DFT results

According to rev-vdW-DF2, the band of the bend of OH bonded to Si (mixed with the Si-O stretch of OH bonded to Si; motion of the slab's own bonds; the lower in wavenumber of 2 such; 4 modes per cell) at the reacting site after the step O-H* + MoOCl4 → O-MoOCl3* + HCl on α-cristobalite SiO2(101) with a single-silanol density of 4.9 nm⁻² (1.6 nm² cell) (remark: not checked against measurements; the product may have lower forms) has an infrared intensity per cell for polarization perpendicular to the surface of 120 km/mol.
According to rev-vdW-DF2, the band of the skeletal bend at CH bonded to two C and Hf (mixed with the bend of CH bonded to two C and Hf; skeletal bend at Hf bonded to five C, two N and two Si; the higher in wavenumber of 2 such; one mode per cell) at the reacting site after the step HfCp(NMe2)3 → Hf(C5H5)(NMe2)2* + NMe2* on clean (100) face of silicon with p(2×2)-ordered buckled dimers (1.2 nm² cell) (remark: not checked against measurements; the product may have lower forms) has an infrared intensity per cell for polarization perpendicular to the surface of 0.3 km/mol.